First-principles data

Q: What does r²SCAN+rVV10 give for ferroelectric orthorhombic (Pca2_1) Hf0.5Zr0.5O2(001) sandwiched between IrAl(110) electrodes under short-circuit conditions (8 cation planes thick, ordered alloy, CsCl-type IrAl strained to fit the film, abrupt single-domain model, polarization counted from cubic fluorite, polarized from bottom to top, with one O moved from the film's outermost layer into the electrode at the bottom interface, one per 79 Å², neutral cell) (remark: not checked against measurements)?
A: The distance from the moved O to the nearest Al (after relaxation) is 1.76 Å.